{"formula": "InAuAt4", "sg": "#82", "case": "on the lattice of AgInAt4", "xc": "HSE", "computed band gap [eV]": 1.74}
{"formula": "MgSn2Pb2Te5", "sg": "#160", "xc": "r2SCAN+SOC", "computed band gap [eV]": 0.20}